Computed values

1. InNaTeSe (Cc): r2SCAN+rVV10 shifted to the HSE06 gap computed offset of the absorption onset above the band gap 0.14 eV, absorption threshold for vertical transitions at α = 10 μm⁻¹ 3.05 eV, coefficient of direct absorption for 589 nm light 0.00 per μm, η_max of an ideal 0.5 μm thick solar cell (direct transitions only) 15.8 %
2. CeTl2GeSe4 (P2/m): r2SCAN+rVV10 shifted to the HSE06 gap computed offset of the absorption onset above the band gap 0.22 eV, absorption threshold for vertical transitions at α = 10 μm⁻¹ 1.62 eV, coefficient of direct absorption for 589 nm light 10 per μm, η_max of an ideal 0.5 μm thick solar cell (direct transitions only) 24.5 %
3. In2PbBr2Cl2 (C2/m): r2SCAN+rVV10 shifted to the HSE06 gap computed offset of the absorption onset above the band gap 0.18 eV, absorption threshold for vertical transitions at α = 10 μm⁻¹ 3.36 eV, coefficient of direct absorption for 589 nm light 0.00 per μm, η_max of an ideal 0.5 μm thick solar cell (direct transitions only) 12.2 %
4. GeRuS (Pmn2_1): r2SCAN shifted to the HSE06 gap computed offset of the absorption onset above the band gap 0.34 eV, absorption threshold for vertical transitions at α = 10 μm⁻¹ 2.07 eV, coefficient of direct absorption for 589 nm light 12 per μm, η_max of an ideal 0.5 μm thick solar cell (direct transitions only) 21.1 %
5. AuNdSrTe3 (Cmcm): r2SCAN+rVV10 shifted to the HSE06 gap (remark: 4f levels left out) computed offset of the absorption onset above the band gap 0.33 eV, absorption threshold for vertical transitions at α = 10 μm⁻¹ 2.44 eV, coefficient of direct absorption for 589 nm light 5.0 per μm, η_max of an ideal 0.5 μm thick solar cell (direct transitions only) 22.4 %
6. CrSi2 (Fddd): r2SCAN shifted to the HSE06 gap computed offset of the absorption onset above the band gap 0.39 eV, absorption threshold for vertical transitions at α = 10 μm⁻¹ 1.41 eV, coefficient of direct absorption for 589 nm light 34 per μm, η_max of an ideal 0.5 μm thick solar cell (direct transitions only) 16.9 %
7. KCuZnF6 (Imma): r2SCAN shifted to the HSE06 gap computed offset of the absorption onset above the band gap 0.14 eV, absorption threshold for vertical transitions at α = 10 μm⁻¹ 3.18 eV, coefficient of direct absorption for 589 nm light 0.00 per μm, η_max of an ideal 0.5 μm thick solar cell (direct transitions only) 6.2 %
8. Rh3CrNa4S8 (R-3m): r2SCAN shifted to the HSE06 gap computed offset of the absorption onset above the band gap 0.19 eV, absorption threshold for vertical transitions at α = 10 μm⁻¹ 2.66 eV, coefficient of direct absorption for 589 nm light 0.00 per μm, η_max of an ideal 0.5 μm thick solar cell (direct transitions only) 14.7 %
9. AgFr2Cl7 (I4/mmm): r2SCAN+rVV10 shifted to the HSE06 gap computed offset of the absorption onset above the band gap 0.08 eV, absorption threshold for vertical transitions at α = 10 μm⁻¹ 1.85 eV, η_max of an ideal 0.5 μm thick solar cell (direct transitions only) 25.8 %
10. TaYEu2O6 (P2_1/c): r2SCAN shifted to the HSE06 gap computed offset of the absorption onset above the band gap 0.05 eV, absorption threshold for vertical transitions at α = 10 μm⁻¹ 2.28 eV, coefficient of direct absorption for 589 nm light 0.00 per μm, η_max of an ideal 0.5 μm thick solar cell (direct transitions only) 18.4 %
11. calcium bismuthide (P-3m1): r2SCAN+rVV10 shifted to the HSE06 gap computed offset of the absorption onset above the band gap 0.45 eV, absorption threshold for vertical transitions at α = 10 μm⁻¹ 2.02 eV, coefficient of direct absorption for 589 nm light 19 per μm, η_max of an ideal 0.5 μm thick solar cell (direct transitions only) 23.6 %
12. OsSr2KO5 (Immm): r2SCAN shifted to the HSE06 gap computed offset of the absorption onset above the band gap 0.08 eV, absorption threshold for vertical transitions at α = 10 μm⁻¹ 2.77 eV, coefficient of direct absorption for 589 nm light 0.00 per μm, η_max of an ideal 0.5 μm thick solar cell (direct transitions only) 8.4 %